SiGe (F-43m) with Al on 6.25% of the Si sites (1.5×10²¹ cm⁻³), ordered alloy, periodic array of neutral dopants, at the undoped r2SCAN lattice, no spin-orbit coupling; LAK on r²SCAN geometries (remark: the same calculation in HSE06 missed its lab check); conductivity effective mass of the undoped host with the same number of holes in the rigid-band model 0.363 m0; unscreened free-carrier plasma energy from rigid emptying of the undoped host's valence bands to the same hole concentration 2.36 eV
heavily Al-doped Si3Ge (P-4m2) with 2.08% substitution on the Si sublattice (7.5×10²⁰ cm⁻³), ordered alloy, periodic array of neutral dopants, site beside 2 Si and 2 Ge, at the undoped r2SCAN lattice, site symmetry mm2, no spin-orbit coupling; HSE06 on r²SCAN geometries (remark: this method missed its lab check; another form is close in energy, and other methods may prefer it); conductivity effective mass of the undoped host with the same number of holes in the rigid-band model 0.348 m0; unscreened free-carrier plasma energy from rigid emptying of the undoped host's valence bands to the same hole concentration 1.73 eV
Fd-3m Si_(1−x)Sb_x with x = 0.781% (3.9×10²⁰ substitutional Sb atoms per cm³), periodic dopants in the neutral charge state, lattice vectors of the r2SCAN-relaxed undoped host, spin-orbit effects omitted; LAK on r²SCAN geometries (remark: the same calculation in HSE06 missed its lab check); electron effective mass from the plasma frequency (undoped host, rigid bands, same n) 0.341 m0; rigid-band unscreened plasma energy of the pristine host at equal electron density 1.25 eV
Si3Ge (P-4m2) with Sb on 6.25% of the Ge sites (7.5×10²⁰ cm⁻³), ordered alloy, periodic array of neutral dopants, at the undoped r2SCAN lattice, no spin-orbit coupling; LAK on r²SCAN geometries (remark: the same calculation in HSE06 missed its lab check; the sampled k-points may miss some valleys); electron optical effective mass (undoped host, same electron concentration, jellium background) 0.456 m0; unscreened ħω_p (undoped host, same electron count, jellium background) 1.51 eV
3C-SiC:Bi (F-43m, [Bi] = 3.0×10²¹ cm⁻³, 6.25% of Si sites), periodic dopants in the neutral charge state, lattice vectors of the r2SCAN-relaxed undoped host, spin-orbit effects omitted; HSE06 on r²SCAN geometries (remark: this method missed its lab check); electron effective mass from the plasma frequency (undoped host, rigid bands, same n) 0.402 m0; rigid-band unscreened plasma energy of the pristine host at equal electron density 3.22 eV
2H-WSe2 (space group P63/mmc) doped with 2.0×10²¹ cm⁻³ tantalum occupying 12.5% of the tungsten sites, non-SOC calculation, bulk layered phase, ordered array of charge-neutral dopants, undoped lattice constants from r2SCAN+rVV10; r²SCAN on r²SCAN+rVV10 geometries (remark: the same calculation in HSE06 missed its lab check); conductivity effective mass of the undoped host with the same number of holes in the rigid-band model 0.904 m0; unscreened free-carrier plasma energy from rigid emptying of the undoped host's valence bands to the same hole concentration 1.75 eV
Si3Ge (P-4m2) with In on 1.04% of the Si sites (3.8×10²⁰ cm⁻³), ordered alloy, periodic array of neutral dopants, site beside 2 Si and 2 Ge, at the undoped r2SCAN lattice, site symmetry mm2, no spin-orbit coupling; r2SCAN meta-GGA (remark: the same calculation in HSE06 missed its lab check; another form is close in energy, and other methods may prefer it); conductivity effective mass of the undoped host with the same number of holes in the rigid-band model 0.324 m0; unscreened free-carrier plasma energy from rigid emptying of the undoped host's valence bands to the same hole concentration 1.27 eV
3C-SiC:Ga (F-43m, [Ga] = 3.0×10²¹ cm⁻³, 6.25% of Si sites), periodic dopants in the neutral charge state, lattice vectors of the r2SCAN-relaxed undoped host, spin-orbit effects omitted; TASK on r²SCAN geometries (remark: the same calculation in HSE06 missed its lab check); conductivity effective mass of the undoped host with the same number of holes in the rigid-band model 0.698 m0; unscreened free-carrier plasma energy from rigid emptying of the undoped host's valence bands to the same hole concentration 2.44 eV
hexagonal 2H-WSe2 (P63/mmc) with Se sites 1.56% occupied by As (5.0×10²⁰ dopants/cm³), non-SOC calculation, bulk layered phase, ordered array of charge-neutral dopants, undoped lattice constants from r2SCAN+rVV10; r²SCAN on r²SCAN+rVV10 geometries (remark: the same calculation in HSE06 missed its lab check); conductivity effective mass of the undoped host with the same number of holes in the rigid-band model 0.885 m0; unscreened free-carrier plasma energy from rigid emptying of the undoped host's valence bands to the same hole concentration 0.886 eV
gallium-doped SiGe (F-43m) with a dopant concentration of 8.7×10²⁰ atoms/cm³ (3.7% of the germanium replaced), ordered alloy supercell, periodic charge-neutral doping, pristine r2SCAN lattice constants, SOC not included; TASK on r²SCAN geometries (remark: the same calculation in HSE06 missed its lab check); conductivity effective mass of the undoped host with the same number of holes in the rigid-band model 0.301 m0; unscreened free-carrier plasma energy from rigid emptying of the undoped host's valence bands to the same hole concentration 1.99 eV
2H-MoSe2 (space group P63/mmc) doped with 2.0×10²¹ cm⁻³ niobium occupying 12.5% of the molybdenum sites, non-SOC calculation, bulk layered phase, ordered array of charge-neutral dopants, undoped lattice constants from r2SCAN+rVV10; HSE06 on r²SCAN+rVV10 geometries (remark: this method missed its lab check); conductivity effective mass of the undoped host with the same number of holes in the rigid-band model 0.971 m0; unscreened free-carrier plasma energy from rigid emptying of the undoped host's valence bands to the same hole concentration 1.69 eV
crystalline SiGe (F-43m) containing 6.25 Tl_Si impurities per hundred Si sites (1.5×10²¹ cm⁻³), ordered alloy supercell, periodic charge-neutral doping, pristine r2SCAN lattice constants, SOC not included; HSE06 on r²SCAN geometries (remark: this method missed its lab check); conductivity effective mass of the undoped host with the same number of holes in the rigid-band model 0.349 m0; unscreened free-carrier plasma energy from rigid emptying of the undoped host's valence bands to the same hole concentration 2.41 eV
Fd-3m Si_(1−x)Bi_x with x = 0.781% (3.9×10²⁰ substitutional Bi atoms per cm³), periodic dopants in the neutral charge state, lattice vectors of the r2SCAN-relaxed undoped host, spin-orbit effects omitted; HSE06 on r²SCAN geometries (remark: this method missed its lab check); electron effective mass from the plasma frequency (undoped host, rigid bands, same n) 0.333 m0; rigid-band unscreened plasma energy of the pristine host at equal electron density 1.27 eV
4H-SiC (P63mc) doped with arsenic to 1.3×10²¹ cm⁻³ (2.78% of the silicon sites), ordered array of neutral impurities on quasi-cubic (k) sites, 4 nearest-neighbor C, pure host's r2SCAN lattice, local symmetry 3m, spin-orbit coupling neglected; LAK on r²SCAN geometries (remark: the same calculation in HSE06 missed its lab check; another form is close in energy, and other methods may prefer it); electron effective mass from the plasma frequency (undoped host, rigid bands, same n) 0.456 m0; rigid-band unscreened plasma energy of the pristine host at equal electron density 2.02 eV
heavily As-doped Si3Ge (P-4m2) with 6.25% substitution on the Ge sublattice (7.5×10²⁰ cm⁻³), ordered alloy supercell, periodic charge-neutral doping, pristine r2SCAN lattice constants, SOC not included; TASK on r²SCAN geometries (remark: the same calculation in HSE06 missed its lab check; the sampled k-points may miss some valleys); electron optical effective mass (undoped host, same electron concentration, jellium background) 0.432 m0; unscreened ħω_p (undoped host, same electron count, jellium background) 1.55 eV
crystalline SiGe (F-43m) containing 6.25 Al_Ge impurities per hundred Ge sites (1.5×10²¹ cm⁻³), ordered alloy supercell, periodic charge-neutral doping, pristine r2SCAN lattice constants, SOC not included; HSE06 on r²SCAN geometries (remark: this method missed its lab check); conductivity effective mass of the undoped host with the same number of holes in the rigid-band model 0.349 m0; unscreened free-carrier plasma energy from rigid emptying of the undoped host's valence bands to the same hole concentration 2.41 eV